Simulation summary

Task: estimate the PET-MAD-S 1.6 (machine-learned potential) result for B20 RuGe (P213).
Answer: ΔHf -0.26 eV/atom

Task: estimate the PET-OMAD-S (machine-learned potential) result for TiSi5C6 (R3).
Answer: ΔHf -0.18 eV/atom